Computed values

Q: What does HISS give for monoclinic Y-Ag-Ga compound Y3Ag2Ga (C2/m, #12)?
A: The density of states within about 0.4 eV of the Fermi level is 0.559 states/eV per atom.

Q: What does HSE06 give for the (110) surface of AlBiS2 (P2/c) (9.6 Å film) (remark: doubtful: it includes the strain energy of another functional's geometry)?
A: The surface energy is 0.48 J/m².

Task: estimate the r²SCAN result for TiTa6Nb2 (P-3m1).
Answer: density of states within about 0.2 eV of the Fermi level 1.355 states/eV per atom

Task: estimate the LDA result for the (010) surface of Zr2TiIr2In3 (Amm2) (12.9 Å film).
Answer: calculated band gap 0.00 eV

Q: What does r²SCAN+rVV10 give for neutral gallium on the yttrium site (Ga_Y) in tetragonal Y-Zn-Ga compound YZn6Ga2 (P4/mmm, #123) (36-atom cell, from the pure elements)?
A: The defect formation energy is 3.67 eV.

Task: estimate the PBEsol result for a (100) slab of tetragonal HoCuAs2 (holmium copper arsenide) (P4/nmm, #129) (3.9 Å film) (remark: doubtful).
Answer: density of states within about 0.2 eV of the Fermi level 1.081 states/eV per atom

Q: What does HSE06 give for rhombohedral Sc-Pt-Ga compound Sc4Pt3Ga(11-20) (R-3m, #166) (9.3 Å film)?
A: The work function is 3.67 eV.

Q: What does SevenNet-l3i5 (machine-learned potential) give for a neutral nickel vacancy defect (Vac_Ni) (13-fold site) in monoclinic Ni5As2 (nickel arsenide) (C2/c, #15) (28-atom cell, Ni-rich)?
A: The defect formation energy is 0.45 eV.